PBEsol gives CaIn₃Zn (I4mm, tetragonal) an incompressibility of 49 GPa. optB88-vdW predicts that Cd₂Cl₇Tl₃ (I4/mmm, tetragonal) has an incompressibility of 28 GPa. PET-MAD-S 1.6 (machine-learned potential) predicts that As₃Bi₂GaIn₄ (R3m, rhombohedral) has an incompressibility of 47 GPa. PBEsol predicts that Ga₃GeMg₆Si₂ (C2, monoclinic) has an incompressibility of 59 GPa. PBEsol predicts that D022 Pt₃Ta (I4/mmm, tetragonal) has an incompressibility of 295 GPa. PBEsol gives NbPt₂Ta₇ (Amm2, orthorhombic) an incompressibility of 221 GPa. PET-OMAD-S+D3(BJ) (machine-learned potential) gives As₄In₅P (R3m, rhombohedral) an incompressibility of 60 GPa. PET-OMAD-S (machine-learned potential) predicts that In3P2Sb (P3m1) has an incompressibility of 54 GPa. MACE-MPA-0 (machine-learned potential) gives Ag₂Al₃Ta (P4mm, tetragonal) (remark: doubtful: the cell is unstable against strain in DFT) an incompressibility of 110 GPa. PET-OMat-S (machine-learned potential) gives NbRuSi₂ (P4/nmm, tetragonal) an incompressibility of 157 GPa. PET-OMat-S (machine-learned potential) gives Cu₂GeLa₂Sn (P6̄m2, hexagonal) an incompressibility of 70 GPa. PBEsol predicts that Sc2PdCu (P4/mmm) has an incompressibility of 110 GPa. PBEsol predicts that Ga3Al3P4As2 (P3m1) has an incompressibility of 80 GPa. HSEsol gives Ag2PS3 (Imm2) an incompressibility of 63 GPa. HSE06 predicts that Al₅CoTa (P4/mmm, tetragonal) has an incompressibility of 139 GPa. PBEsol gives I₅KNa₄ (R3̄m, rhombohedral) an incompressibility of 16 GPa. PBEsol gives AuIn₃O₆ (P1̄, triclinic) an incompressibility of 162 GPa. SevenNet-0 (machine-learned potential) predicts that BaPAs (P21/m) has an incompressibility of 40 GPa. BEEF-vdW gives AgAlZr₂ (P4/mmm, tetragonal) an incompressibility of 102 GPa. PBEsol predicts that TiGeTe (P4/nmm) has an incompressibility of 101 GPa. MACE-MPA-0 (machine-learned potential) predicts that FeMn₂Nb₃ (P4/mmm, tetragonal) has an incompressibility of 210 GPa. PBEsol predicts that Cs₂Ge₂S₄SeTe (P1, triclinic) has an incompressibility of 10 GPa. PBEsol gives CaPd₂SrZn (Imm2, orthorhombic) an incompressibility of 64 GPa. PBEsol predicts that AsCdPSn (R3m, rhombohedral) has an incompressibility of 56 GPa.